Simulation summary

Ba3 O7 V2 [I4/mmm, #139] by spin-polarised G0W0@HSE06 (with PBEsol+U's spin-orbit coupling added) → splitting between majority- and minority-spin CBMs (HSE06-based G0W0, SOC included) 0.00 eV, HSE06+G0W0 band gap with spin-orbit coupling 2.39 eV, energy of the lowest unoccupied d state above the CBM (G0W0 on HSE06, with SOC) 0.00 eV
Mg1 Mo2 O4 [Fd-3m, #227] by spin-polarised G0W0@HSE06 (with PBEsol+U's spin-orbit coupling added) → splitting between majority- and minority-spin CBMs (HSE06-based G0W0, SOC included) 0.00 eV, HSE06+G0W0 band gap with spin-orbit coupling 3.12 eV, energy of the lowest unoccupied d state above the CBM (G0W0 on HSE06, with SOC) 0.00 eV
calcite-type vanadium(III) borate by spin-polarised G0W0@HSE06 (with r2SCAN+U's spin-orbit coupling added) → splitting between majority- and minority-spin CBMs (HSE06-based G0W0, SOC included) 1.24 eV, HSE06+G0W0 band gap with spin-orbit coupling 3.60 eV, energy of the lowest unoccupied d state above the CBM (G0W0 on HSE06, with SOC) 0.00 eV